Simulation summary

formula, symmetry, system, functional, remark, result
marcasite-type FeP₂(110) surface, Pnnm, "P-terminated, with P and 2 Fe beneath", r²SCAN, -, displacement of surface phosphorus atoms away from the middle of the slab -0.50 Å
C15 YFe₂(100) surface, Fd3̄m, "terminated by a half-occupied layer of Y, with 2 Fe beneath", r²SCAN, -, mean in-plane tensile surface stress 0.8 N/m
AgMg₂AlTe₄, I4̄2m, "Mg(Al), growth conditions most conducive to defect formation", r2SCAN+rVV10 with HSE06 band edges, -, formation energy (E_F = E_g/2) 0.12 eV
La₈CoRuRh₂(010) surface, P2/m, "terminated by a half-occupied layer of La₂Co, with La₂Rh beneath", r²SCAN, -, displacement of surface lanthanum atoms away from the middle of the slab -0.34 Å; displacement of surface cobalt atoms away from the middle of the slab -0.67 Å
ordered MgSiAs₀.₅P₁.₅, C2, Si(Mg), r2SCAN with HSE06 band edges, -, (+/2+) CTL above the VBM 1.22 eV; (+/2+) CTL below the CBM 0.71 eV; (0/+) CTL above the VBM 1.55 eV; (0/+) CTL below the CBM 0.38 eV
chalcopyrite BeSiAs₂, -, As(Si), r2SCAN with HSE06 band edges, -, (0/+) CTL above the VBM 1.06 eV; (0/+) CTL below the CBM 0.60 eV; (-/0) CTL above the VBM 1.51 eV; (-/0) CTL below the CBM 0.14 eV
USe₂O₇, P1̄, -, r2SCAN+rVV10, -, "energy of exfoliation 17.1 meV Å⁻²; E_exfoliation 54 meV atom⁻¹; work function difference ΔΦ between the two faces of the monolayer 0.05 eV; single-layer thickness (outermost atoms, center to center) 4.28 Å"
ordered InAs₀.₇₅P₀.₂₅(001) surface, Pmm2, "terminated by a half-occupied layer of In, with 2 As beneath, from the bulk band edges", HSE, -, ionization energy 4.86 eV
WO3, P-421m, Ni on W's site, r2SCAN with HSE06 band edges, "further charges may be stable; The perfect crystal gains by a distortion that a defect or a carrier set off in another calculation, so it is probably unstable at 0 K, and these numbers are for the undistorted form", (3-/2-) CTL above the VBM 1.20 eV; (3-/2-) CTL below the CBM 1.28 eV; (4-/3-) CTL above the VBM 1.48 eV; (4-/3-) CTL below the CBM 0.99 eV
RhTe₂, P3̄m1, -, r2SCAN+rVV10, -, "energy of exfoliation 44.4 meV Å⁻²; E_exfoliation 197 meV atom⁻¹; monolayer density of states at the Fermi level 0.55 per eV per atom; monolayer work function 5.21 eV; single-layer thickness (outermost atoms, center to center) 3.07 Å"
PtB(101̄1) surface, R3̄m, "Pt-terminated, with B beneath", r²SCAN, -, displacement of surface platinum atoms away from the middle of the slab -0.26 Å
Ca3WO6, P21/c, "(010) surface, ending in O over O and CaO", r²SCAN, -, displacement of surface oxygen atoms away from the middle of the slab -0.17 Å